{"formula": "amorphous SiO2 bearing 4.1 OH groups per square nanometer", "case": "surface O atom (bonded to Si, and to Hf of the adsorbate; accepting an H bond from O; 0.1 Å below the adsorbate-free surface's top heavy atom) beside reacted Hf(NEt2)4 (turned into C16H41HfN4 (with H from the slab, on O)), adsorbed at an areal density of 0.34/nm²", "xc": "r2SCAN+rVV10", "remark": "one small patch, and a learned potential made the glass; the surface is metastable, as it has a lower form; other products may be lower", "O–Si bond length [Å]": 1.58, "surface–adsorbate O–Hf bond length [Å]": 2.14, "H···A hydrogen-bond length (accepted from O) [Å]": 1.59}